Calculations on Ti3Ru4Al (R-3m) with SCAN yield an electronic density of states near the Fermi level (within about 0.2 eV) of 0.527 states/eV per atom.